Mg2 N3 P5 Si4 Zn2 (P1); PBE; mean nearest-neighbour (NN) distance of phosphorus for a coordination number of 2 2.247 angstrom